With LDA, we obtain for Sc6B2InSn in Fm-3m a polycrystalline P-wave velocity of 6.330 km s⁻¹, a S-wave velocity of the polycrystalline material of 3.887 km s⁻¹ and a Θ_D (elastic) of 478.7 K.